At the HSE06+D3(BJ) level, W on Hf's site near the interface of amorphous HfO2 on monolayer WSe2 (3.4 Å into the amorphous HfO2 from interface 1, at a site bonded to 6 O) (remark: one site in one model; one charge is only metastable; this method missed its lab check) shows a transition level above valence band of monolayer WSe2 (0/-1) of 2.04 eV, a transition level below conduction band of monolayer WSe2 (0/-1) of -0.29 eV, a transition level above valence band of amorphous HfO2 (0/-1) of 4.39 eV and a transition level below conduction band of amorphous HfO2 (0/-1) of 1.16 eV.
At the HISS level, a Se vacancy with added 2 F near the interface of amorphous Al2O3 on monolayer WSe2 (1.6 Å into the monolayer WSe2 from interface 1) (remark: one site in one model; a metastable level in HSE06; the passivant doesn't stay bonded at the defect; the same calculation in HSE06 missed its lab check) shows a transition level above valence band of monolayer WSe2 (-2/-3) of 1.44 eV.